Simulation summary

crystal	space group	functional	cell volume per atom [Å³/atom]
Bi4Sb2Zn3	No. 2	r2SCAN+rVV10	28
C4NiSc3	No. 71	r2SCAN	11